compound & space group & case & theory & remark & magnetic moment [Bohr magnetons per atom] \\
\hline
RhCo & R-3m & (11-20) surface, 6.6 Å film & PBE & - & 1.32 \\
(110)-oriented Al2AgCo surface & P4/mmm & 8.0 Å thick & LDA & - & 0.00 \\
CuCdF4 & I4/mcm & - & r2SCAN & - & 0.17 \\
HfNb2MnP2 & Pmn21 & - & r2SCAN+rVV10 & - & 0.42 \\
MnGe (manganese monogermanide) & P213 & (001) facet, 7.0 Å thick & LDA & - & 0.95 \\
(110)-oriented GaPtFeMn surface & F-43m & 8.5 Å thick & PBEsol & - & 1.51 \\
(110)-oriented CoFeB surface & Fmmm & 7.1 Å thick & LDA & - & 0.98 \\
NiClI & R3m & two-dimensional structure, 2-layer-thick film & HSE06 & - & 0.67 \\
(001)-oriented gamma-iron surface & - & 3.5 Å thick & revPBE & not the ground state & 2.81 \\
CoBaO2 & P3121 & - & HSE06 & - & 0.75 \\
FeRh & - & (110) film, about 10 Å thick & PBE & - & 2.11 \\
Pt3Co2Fe & C2/m & - & PBE & - & 1.32 \\